Computed values

PBEsol gives the band of the O-H stretch of weakly hydrogen-bonded OH bonded to Si (2 modes per cell) at the reacting site before the step B-O-H* + HfCl4 → B-O-HfCl3* + HCl (earlier: BCl3 binds at O-H and loses Cl as HCl, then H2O replaces the grafted group's Cl with OH, releasing HCl (twice)) on α-cristobalite SiO2(101) with 4.9 single silanols per nm² (1.6 nm² cell) (remark: such values missed their lab check in r2SCAN+rVV10) a harmonic wavenumber (intensity-weighted mean) of 3568 cm-1.